Simulation summary

At the PBEsol level, the (100) surface of PtZrSi2 (Pmn21) (8.1 Å film) shows a near-Fermi-level density of states (DOS, window half-width ≈ 0.2 eV) of 0.382 states/eV per atom.